First-principles data

LaCrSnO6 (space group P-31c) by r²SCAN+U => Sn 5s orbital occupancy per atom 0.6, DOS-weighted average of E − E_VBM over occupied Sn 5s states -6.25 eV, Sn 5p orbital occupancy per atom 0.8, DOS-weighted average of E − E_VBM over occupied Sn 5p states -4.08 eV, O 2p orbital occupancy per atom 4.8, DOS-weighted average of E − E_VBM over occupied O 2p states -2.53 eV
CdIrAsO6 (space group P-31c) by HSE06 => calculated bandgap energy 1.00 eV
Ba2GeN (space group Pnma) by r²SCAN+rVV10 => elastic stiffness C44 20.6 GPa, elastic stiffness C55 26.7 GPa, elastic stiffness C66 15.8 GPa
Nb3Co4B7 (space group Cmcm) by r²SCAN => unscreened free-electron (Drude) plasma energy 2.27 eV, lowest principal unscreened plasma frequency 2.02 eV, lowest bulk plasmon energy 23.39 eV, total solar absorptance of an opaque surface 43 %, luminous transmittance of a 10 nm thick film 21 %, hyperbolic window width 0.00 eV
TiAl3-type VPt3 by r²SCAN => Im ε_inter at ħω = 3 eV 23, Im ε_inter at ħω = 5 eV 6.3
K2CdBr3Cl (space group Immm) by r²SCAN+rVV10 => Cl 3p orbital occupancy per atom 5.7, DOS-weighted average of E − E_VBM over occupied Cl 3p states -1.83 eV
NiPt2Cu (space group I4/mmm) by r²SCAN => shortest Ni–Pt distance 2.63 angstrom, shortest Pt–Cu distance 2.63 angstrom
RaW(PO4)2 (space group C2/m) by HSE06 => calculated bandgap energy 1.75 eV
Rb2PdH4 (space group P4_2/mnm) by r²SCAN => energy offset between the first and second valence bands 0.00 eV
CsCl-type RuSi by r²SCAN => DOS at the Fermi level 0.12 per eV per atom
Rh2Sn3S3 (space group R-3) by r²SCAN shifted to the HSE06 gap => calculated blueshift of the absorption onset from the bandgap 0.13 eV, direct optical absorption onset E_onset at 10 μm⁻¹ 2.09 eV, direct absorption coefficient at 589 nm 11 per μm, ideal solar cell efficiency for a 0.5 μm thick absorber with direct absorption only 27.4 %
Rb3Mg2I2Br5 (space group I4/mmm) by r²SCAN shifted to the HSE06 gap + spin-orbit coupling => n(E ⊥ c) at 589 nm 1.83, real part of the refractive index for E ∥ c at 589 nm 1.86
Ti2FeRh2CuAl2 (space group P-4m2) by r²SCAN => ρ × λ (worst axis) 15.3 ×10⁻¹⁶ Ω m²
CsLi2I3 (space group P-4m2) by r²SCAN+rVV10 => electron effective mass 0.59 m_0
Zr5Si2Te2 (space group Cmce) by r²SCAN => CIE L* 73, CIE a* 4, CIELAB b* 4, C* value in CIELAB color space 6
LaHfF7 (space group P2_1) by r²SCAN => mean Bader atomic volume of lanthanum 17.9 Å3, mean Bader atomic volume of hafnium 9.8 Å3, mean Bader atomic volume of fluorine 16.5 Å3